{"compound": "Sn2PtS2Se4", "space_group": "Cm", "method": "MACE-MPA-0+D3(BJ) (machine-learned potential)", "modulus of rigidity (Hill average) [GPa]": 21.34, "modulus of elasticity (Hill average) [GPa]": 54.53, "ν (Hill average)": 0.278}
{"compound": "zinc-blende beryllium polonide", "space_group": "No. 216", "method": "PET-MAD-S 1.6 (machine-learned potential)", "modulus of rigidity (Hill average) [GPa]": 32.24, "modulus of elasticity (Hill average) [GPa]": 78.88, "single-crystal elastic constant C11 [GPa]": 78.12, "single-crystal elastic constant C12 [GPa]": 32.23, "single-crystal elastic constant C44 [GPa]": 40.49, "ν (Hill average)": 0.223}
{"compound": "Fe-Ni-Pd compound Fe3Ni4Pd", "space_group": "No. 65", "method": "PET-OMat-S (machine-learned potential)", "modulus of rigidity (Hill average) [GPa]": 78.94, "modulus of elasticity (Hill average) [GPa]": 203.4, "ω_max(Γ) of the simulation cell [cm⁻¹]": 269.6, "mixing enthalpy with respect to Cmmm Fe3Pd5 and Cmmm Fe3Ni5 [meV atom⁻¹]": 15.68, "ν (Hill average)": 0.288, "polycrystalline P-wave velocity [km/s]": 5.435}
{"compound": "Al3Ga5N4P4", "space_group": "No. 1", "method": "PET-MAD-S 1.6 (machine-learned potential)", "modulus of rigidity (Hill average) [GPa]": 72.70, "modulus of elasticity (Hill average) [GPa]": 181.5, "ω_max(Γ) of the simulation cell [cm⁻¹]": 665.0, "mixing enthalpy with respect to Cm Ga2NP and Cm Al2NP [meV atom⁻¹]": 18.44, "ν (Hill average)": 0.248, "Vickers hardness (empirical model) [GPa]": 10.98}